First-principles data

Q: What does hybrid DFT (HSE06) give for Cu2CdSnSTe3 (Cm) (at 2 GPa)?
A: The calculated direct gap Eg,dir is 0.866 eV.

Task: estimate the DD-RSH-CAM result for 2H-cuprous aluminate (P6_3/mmc).
Answer: calculated Eg 4.31 eV